Calculated properties

## Al2NP in P3m1, -1% biaxial strain in the (0001) plane
DFT-r2SCAN results
cell parameter a: 3.428 Å
lattice constant c: 5.781 Å
mass per unit volume: 2.792 g cm⁻³
mean NN distance: 2.016 Å
distance from nitrogen to the closest atom in its first coordination shell: 1.894 Å
first-shell N bond distance (max.): 2.041 Å

## HfTi5Si6 in Pmmm
DFT-r2SCAN results
cell parameter a: 3.677 Å
lattice parameter b: 4.249 Å
lattice constant c: 11.46 Å
mass per unit volume: 5.440 g cm⁻³
mean NN distance: 2.635 Å
distance from titanium to the closest atom in its first coordination shell: 2.609 Å